According to DFT-PBEsol, the band of the bend of OH bonded to Si (mixed with the Si-O stretch of OH bonded to Si; motion of the slab's own bonds; the 3rd highest in wavenumber of 3 such; one mode per cell) at the reacting site after the step Hf-O-H* + ZnEt2 → Hf-O-ZnEt* + C2H6 (earlier: HfCl4 binds at O-H and loses Cl as HCl, then H2O replaces the grafted group's Cl with OH, releasing HCl (three times)) on hydroxylated α-cristobalite SiO2(101) (single silanols, 4.9 OH/nm²) (in-plane cell area of 1.6 nm²) (remark: not checked against measurements; another conformer than in r2SCAN+rVV10; the product may have lower forms; rough, from few k-points) has an in-plane IR intensity per cell (x + y) of 70 km/mol.